| Compound | System | Functional | Remark | Electric quadrupole coupling constant C_Q of the O-17 nucleus [MHz] |
|---|---|---|---|---|
| amorphous InGaZnO4 of low density (5.53 g/cm³) | O atom (bonded to 4 In; 3.24 Å from the defect) at an O vacancy holding one H (charge +1; as H on metal; the missing O was bonded to 2 In and 1 Zn; nearest metals In at 1.9 Å, In at 2.0 Å, In at 3.2 Å, Zn at 3.4 Å and In at 3.4 Å) | LAK on r²SCAN geometries | such values missed their lab check; a learned potential made the glass; includes a lasting rearrangement of the glass | 2.03 |